| formula | symmetry | system | functional | result |
|---|---|---|---|---|
| Sc2Y2La | - | thin film exposing the (101) face, film thickness ~12 Å, plane indexed on the ordered lattice, Lu replacing the outermost Sc atoms | r2SCAN meta-GGA | calculated VBM–CBM gap 0.00 eV |
| NbTi5 | Amm2 | (110) surface, d_slab = 7.8 Å | r2SCAN+SOC | average DOS within approximately ±0.2 eV of the Fermi level 1.226 states/eV per atom |
| Ga3Ba4Ge | Pmm2 | - | vdW-DF3-opt2 | average DOS within approximately ±0.4 eV of the Fermi level 0.924 states/eV per atom |
| GaO | P4_12_12 | (001) surface, d_slab = 6.7 Å | r2SCAN+SOC | electron work function 5.69 eV |